First-principles data

compound & symmetry & method & result \\
\hline
FeGaCl6 & Cm & r2SCAN+U+rVV10 & hole mass parallel to the c-axis 3.3 m_0; hole effective mass along [010] 10 m_0 \\
AuGaTe$_2$ (gold gallium telluride) & Ibam & r2SCAN+rVV10 & K$_0$ 26 GPa \\